Computed values

Task: estimate the r²SCAN+rVV10 result for the reaction O-H* + HfCl4 → O-HfCl3* + HCl on silicon (100)-(2×1) surface in which every dimer carries one OH group and one hydrogen atom (OH always on the same side of the row) (A = 1.18 nm² per cell).
Answer: H–Cl separation at the saddle point for the bond that forms 1.35 Å, Hf–O separation at the saddle point for the bond that forms 2.04 Å, d_TS(O–H) of the bond cleaved in the reaction 1.63 Å, d_TS(Hf–Cl) of the bond cleaved in the reaction 2.76 Å, lower bound on the magnitude of the imaginary vibrational frequency at the transition state 152 cm^-1 and ΔE_ZPE of the transition state with respect to the isolated reactants -0.07 eV

Q: What does rev-vdW-DF2 give for a 6-atom Ir cluster on α-cristobalite SiO₂(101) at 4.9 F nm⁻² (lowest-lying isomer found, unreacted with the support) (remark: the same calculation in r2SCAN+rVV10 missed its lab check; rests on an intact structure that is metastable against reacting with the surface)?
A: The formation energy per metal atom (reference: bulk metal) is 3.35 eV, the per-atom atomisation energy of the adsorbed cluster into gas-phase atoms, leaving the clean slab is 4.36 eV, the energy required to break up into separate 4- and 2-atom clusters on the surface is 5.10 eV and the energy required to break up into separate 3- and 3-atom clusters on the surface is 5.86 eV.

Task: estimate the optB88-vdW//r²SCAN+rVV10 result for tetrakis(dimethylamido)hafnium adsorbed on a full inhibitor layer of 1-hexyne (bound by BuCCH → C6H9* + ½ H2; 6.3 per nm²) on bare Ru(0001) (1.57 nm² cell) (remark: not checked against measurements).
Answer: non-dissociative adsorption energy (negative if bound) -0.81 eV

Task: estimate the PBE0-D3(BJ)//ωB97X-D3(BJ) result for the gas-phase dissociative ionization e⁻ + VI2 → VI + I⁺ + 2 e⁻ (remark: not checked against measurements; includes a large, rough spin-orbit shift).
Answer: reaction threshold energy from thermochemistry at 0 K 13.64 eV

Q: What does r²SCAN+rVV10 give for rutile TiO2 with 2 Y for Ti and 1 O vacancy in 8 formula units (lowest arrangement found, (110) film at -2% biaxial strain, space group P1) (remark: not checked against measurements; for one orientation of the dopants)?
A: The calculated band gap is 3.1 eV.

Task: estimate the PBEsol result for Si on a Ni site at the Σ7 (321)[-111] symmetric tilt grain boundary of CsCl-structured NiAl (solute coverage of one atom per 0.92 nm²) (remark: not checked against measurements).
Answer: min E_seg vs. substitutional solute in bulk NiAl (E_seg < 0: segregation favored) -1.28 eV

Task: estimate the RPBE ΔSCF on r²SCAN+rVV10 geometries result for a Si atom (bonded to 4 C) of gaseous vinyltrimethylsilane (SiMe3(vinyl)) (free molecule).
Answer: Si 2p3/2 photoelectron peak position on a vacuum-referenced binding-energy scale calibrated with one experimental line 105.68 eV and Si 2p3/2 BE shift from Si with 4 bonded H neighbors in SiH₄ vapor -1.42 eV

Task: estimate the transition-state theory on r²SCAN+rVV10 result for MoO2Cl2 adsorbed on a full inhibitor layer of butanethiol (bound by BuSH → C4H9* + S* + ½ H2; 2.7 per nm²) on clean (110) surface of tungsten (in-plane cell area 1.48 nm², pressure of the gas 10 Pa) (remark: not checked against measurements; the adsorbed precursor is ionized, so this holds only at about one per cell; with estimated vibrations).
Answer: log10(equilibrium coverage) of the molecularly adsorbed species at 400 °C, as a fraction of sites and with reactions neglected -6.4